Simulation summary

GaP (Pnnm) by r2SCAN -> ρ 4.06 g/cc, energy above the lowest-energy combination of other phases 41 meV/atom, cohesive energy per atom 3.60 eV atom⁻¹; vs measured: GaP (cubic -43m, F-43m): density 4130 kg/m³; GaP (zincblende, F-43m): cohesive energy 3.51 eV per atom
ZrTiOs2 (Fm-3m) by r2SCAN -> ρ 13.39 g/cc, energy above the lowest-energy combination of other phases 64 meV/atom, cohesive energy per atom 7.31 eV atom⁻¹, density of states at the Fermi energy 0.15 per eV per atom
Co₃IrO₆ (R3) by r2SCAN -> ρ 8.50 g/cc, energy above the lowest-energy combination of other phases 126 meV/atom, cohesive energy per atom 4.95 eV atom⁻¹
ScInSb₂B₃N₃Te₆ (P3) by rev-vdW-DF2 -> ρ 5.17 g/cc, energy above the lowest-energy combination of other phases 22 meV/atom
KTaSe₃ (P6₃/mmc) by r2SCAN+rVV10 -> ρ 5.61 g/cc, energy above the lowest-energy combination of other phases 26 meV/atom, cohesive energy per atom 4.55 eV atom⁻¹, density of states at the Fermi energy 0.32 per eV per atom
RuIr₃O₈ (Immm) by r2SCAN -> ρ 10.55 g/cc, energy above the lowest-energy combination of other phases -1 meV/atom, cohesive energy per atom 5.22 eV atom⁻¹, density of states at the Fermi energy 0.42 per eV per atom
SrPo₂O₂(BO₃)₂ (R-3m) by r2SCAN+rVV10 -> ρ 6.95 g/cc, energy above the lowest-energy combination of other phases 117 meV/atom, cohesive energy per atom 5.23 eV atom⁻¹
TlBaGaTe5 (I4/mcm) by r2SCAN+rVV10 -> ρ 6.52 g/cc, energy above the lowest-energy combination of other phases 27 meV/atom, cohesive energy per atom 3.25 eV atom⁻¹
Zn₄In₃AlP₄Te₄ (R3m) by r2SCAN -> ρ 5.00 g/cc, energy above the lowest-energy combination of other phases 31 meV/atom, cohesive energy per atom 2.94 eV atom⁻¹
AlV(BO₃)₂ (R-3) by r2SCAN+U -> ρ 3.84 g/cc, energy above the lowest-energy combination of other phases 0 meV/atom
NiGeO₃ (R-3) by r2SCAN+U -> ρ 6.18 g/cc, energy above the lowest-energy combination of other phases 25 meV/atom
Co₃Ge₇ (Im-3m) by r2SCAN -> ρ 7.90 g/cc, energy above the lowest-energy combination of other phases 102 meV/atom, cohesive energy per atom 4.09 eV atom⁻¹, density of states at the Fermi energy 0.17 per eV per atom
8H-SiC (P6₃mc) by r2SCAN -> ρ 3.22 g/cc, energy above the lowest-energy combination of other phases -300 meV/atom, cohesive energy per atom 6.44 eV atom⁻¹; vs measured: SiC (alpha, P63mc): density 3.15 g/cm³ (single crystal); SiC (zinc blende, F-43m): cohesive energy 1185 kJ/mol
Ge3Te2S6 (Cccm) by r2SCAN+rVV10 -> ρ 3.53 g/cc, energy above the lowest-energy combination of other phases 74 meV/atom, cohesive energy per atom 3.49 eV atom⁻¹, density of states at the Fermi energy 0.10 per eV per atom
NaLiSn₂Br₃Cl₃ (R3) by r2SCAN+rVV10 -> ρ 3.57 g/cc, energy above the lowest-energy combination of other phases 48 meV/atom, cohesive energy per atom 3.17 eV atom⁻¹
KNaNi₂O₄ (P2₁/c) by r2SCAN+U -> ρ 4.71 g/cc, energy above the lowest-energy combination of other phases 41 meV/atom